{"formula": "bare amorphous Al2O3", "case": "N atom (bonded to 2 C, and to Al of the surface) of intact adsorbed pyridine, coverage 0.90 per nm²", "xc": "r2SCAN ΔSCF on r2SCAN+rVV10 geometries", "remark": "one small patch, and a learned potential made the glass; a bond of the surface opens; less sure, as electrons probably drifted into a level that the hole pulls down", "N 1s binding energy (referenced to the vacuum level of the adsorbate-free surface, calibrated to one measured line) [eV]": 406.75}
{"formula": "short-circuited capacitor of tetragonal P4mm BaTiO3(001) with Rh-terminated RhAl(001) electrodes", "case": "BaO-terminated film of 17 cation planes, RhAl electrodes (CsCl structure) coherently strained to the film, sharp interfaces, monodomain", "xc": "self-consistent HSE06 on r2SCAN+rVV10 geometries", "remark": "not checked against measurements; the electrode is strained by up to 5.7%; a hybrid is unreliable in the metal", "internal electric field along the film normal (positive along the polarization) [MV/cm]": -0.2}
{"formula": "β-silicon nitride", "case": "substitutional carbon on the nitrogen site adjacent to hydrogen in an interstitial position, N site type: 3 × Si at mean 1.74 Å, spin polarization 1 μB at q = -1 and 0 μB at q = -2, metastable minimum used for q = -1", "xc": "HISS", "remark": "one charge is never the lowest (negative U); the pair isn't bound at some charges; such values missed their lab check", "vertical absorption energy for exciting an electron from the defect at charge -2 to the conduction band [eV]": 4.36, "Eem for hole capture at q = -2 (vertical, if radiative) [eV]": 2.26}
{"formula": "amorphous InZnO_x (In/Zn = 1/2)", "case": "metal with a share of the trapped electrons at an O vacancy (charge 0)", "xc": "HSE06 on r2SCAN geometries", "remark": "such values missed their lab check, which had only other elements; a learned potential made the glass; some sites may ionize in a larger cell; some sites aren't minima in HSE06; some sites include a lasting rearrangement of the glass", "site-averaged magnitude of C_Q for ¹¹⁵In (21 sites with In in that position) [MHz]": 250, "lowest absolute value of C_Q(¹¹⁵In) across 21 sites occupied by indium [MHz]": 56, "¹¹⁵In C_Q magnitude (max. of 21 In sites) [MHz]": 485, "1σ spread in the magnitude of C_Q(¹¹⁵In) across 21 In sites [MHz]": 109, "site-averaged magnitude of C_Q for ¹¹⁵In coordinated to 3 O (6 sites) [MHz]": 319, "site-averaged magnitude of C_Q for ¹¹⁵In coordinated to 4 O (10 sites) [MHz]": 255}
{"formula": "tetragonal Ta (tantalum)", "sg": "No. 136", "case": "sulfur interstitial migration", "xc": "r²SCAN", "remark": "not checked against measurements", "migration barrier for 3D diffusion without ZPE correction [eV]": 1.17, "3D migration energy barrier Em with zero-point correction [eV]": 1.16}
{"formula": "α-cristobalite SiO2(101) with 4.9 single silanols per nm²", "case": "gain peak (mostly the bend of OH bonded to Si) in the infrared difference spectrum (after less before, reacting groups only, field normal to the surface, 20 cm-1 line width) of the step O-H* + Hf(NEt2)4 → O-Hf(NEt2)3* + HNEt2, 1.6 nm² cell", "xc": "r2SCAN+rVV10", "remark": "such values missed their lab check in r2SCAN+rVV10; the product may have lower forms", "ω_harm [1/cm]": 1231}
{"formula": "surface step SiH4* + Br* → SiH3* + HBr* on the Mo/Si-terminated (110) surface of tetragonal MoSi2", "xc": "r2SCAN+rVV10//rev-vdW-DF2", "remark": "the same calculation in rev-vdW-DF2 missed its lab check; the top lies below the separated reactants or products", "activation barrier from reactants adsorbed at infinite separation [eV]": 1.33}
{"formula": "a-HfAl2O5", "case": "reaction Hf-O + NH3 → Hf-NH2 + H-O of one molecule with one Hf-O bond, for one 1.96 Å Hf–O bond selected for low product energy, attacked Hf coordinated by 6 O, leaving O by 2 Hf, Hf–O–Hf angle 139°", "xc": "PBE0-D3(BJ) on r2SCAN+rVV10 geometries", "remark": "the same calculation in r2SCAN+rVV10 missed its lab check on reaction energies; a learned potential made the glass; other bonds change too; the search is unsure in glasses with a metal", "reaction energy ΔE referenced to the isolated molecule and the bare glass, negative if favorable [eV]": -0.58}
{"formula": "gaseous CrO2Cl", "case": "name: chlorodioxochromium", "xc": "binary-encounter-Bethe (BEB) theory on Hartree-Fock orbitals with an ωB97M-V threshold", "remark": "not checked against measurements; its ionization threshold is unsure", "σ_ion (total, electron impact, 12 eV) [Å²]": 0.0277}
{"formula": "cubic ordered AlSb0.125As0.875", "sg": "No. 216", "case": "substitutional scandium on the aluminum site, ordered alloy, 16e Wyckoff site, 4-fold As coordination, average bond length 2.48 Å", "xc": "DD-RSH-CAM", "shortest Sc–As bond length, q = 0 [Å]": 2.61, "displacement of Sc from the lattice site in charge state 0 [Å]": 0.04}
{"formula": "Si(110) surface with each topmost Si atom bonded to one H atom", "case": "etch step (*Si)(*SiH)2Si• + NF3(g) → (*Si)(*SiH)2SiF + NF2(g) (the dangling bond taking F from NF3), periodic slab with a lateral area of 1.25 nm²", "xc": "rev-vdW-DF2//r2SCAN+rVV10", "remark": "not checked against measurements", "energy change on adsorption of the intact reactant (negative if bound) [eV]": -0.13, "relative energy of the separated products (separated reactants = 0) [eV]": -3.02, "reaction energy from separated reactants to adsorbed products [eV]": -3.14, "desorption energy of the gas-phase product [eV]": 0.12}
{"formula": "scission of the hafnium–oxygen bond of Hf(OH)3-OAl(OH)2(H2O), a cluster model of doped or mixed HfO2, by HCl in water", "case": "3 additional explicit water molecules, 1 M pre-associated etchant, alternative to the lowest pathway found, incoming group binds to the metal first", "xc": "ωB97M-V/C-PCM//B3LYP-D4", "remark": "this method missed its lab check; the metal has fewer neighbors than in many solids, so may react far more easily than its film; the metal may hold too few waters; ωB97M-V's barriers on metals are below measured ones; forms with a further bridge, which can be much lower, were left out", "Gibbs free energy barrier at 25 °C (largest rise from the reactants or any preceding minimum) [kJ/mol]": 59.9}
{"formula": "Sb_Si at the coincidence-site interface between C54 TiSi2(001) and WC-structure TaN(0001) terminated by Ta", "case": "1 solute per 1.38 nm², 7:19 surface-cell coincidence, twist 4.2°, TaN strain -1.2% and -1.8%, axes set so that a < b < c", "xc": "r²SCAN", "remark": "not checked against measurements; an idealized interface, with no sites tried inside the TaN; the host has moments that may be an artifact; the conductor would break within itself first", "free-surface segregation energy (substitutional, bulk TiSi2 reference, solute on the TiSi2 fracture face, negative = binding) [eV]": -1.66}
{"formula": "unsupported 6-cation-layer Hf0.5Zr0.5O2 (-111) slab cleaved from the monoclinic P21/c phase", "case": "Hf and Zr in alternate planes, bare, doped with 1 N for O and 1 F for O per 44 Å² cell, dopants in the second cation layer", "xc": "r2SCAN+rVV10", "remark": "not checked against measurements", "smallest F-to-N distance r_min [Å]": 2.54, "bond-vector change averaged over bonds far from the dopants [Å]": 0.00}
{"formula": "hexagonal NbB2 (niobium diboride)", "sg": "No. 191", "case": "vacancy-assisted calcium migration, Nb-site substitutional–vacancy pair, vacancy also on the Nb site", "xc": "PBEsol on r2SCAN geometries", "remark": "not checked against measurements; activation energies built on it missed their lab check", "migration barrier within the (001) plane [eV]": 6.47, "upper limit on the migration energy for diffusion in all three dimensions [eV]": 9.36, "E_saddle,max (solute hops) − E_min (solute–vacancy pair) [eV]": 4.73}
{"formula": "amorphous InGaO_x (In/Ga = 1/5)", "case": "O atom (bonded to 1 In and 2 Ga; 3.13 Å from the defect) at interstitial H (charge +1; as a hydroxyl; nearest metals Ga at 2.4 Å, Ga at 2.5 Å, Ga at 2.6 Å, Ga at 2.8 Å and Ga at 3.1 Å)", "xc": "r²SCAN", "remark": "not checked against measurements; a learned potential made the glass; includes a lasting rearrangement of the glass; without the cell's charged background, about 0.2 eV higher per unit of positive charge; with the core hole its sign may differ", "initial-state O 1s core-level shift (CLS) from the mean O binding energy in the defect-free film [eV]": 0.47, "change in the atom's initial-state O 1s binding energy on introducing the defect [eV]": -0.03}